Simulation summary

the reaction N2H4* → 2 NH2* on Ir(211) precovered with 1.6 (MeCp) per nm², 1.82 nm² cell
functional: RPBE//rev-vdW-DF2
remark: the clean surface's cell may differ in width
difference in gas-referenced transition-state energy between the covered and clean surfaces (covered − clean): 0.47 eV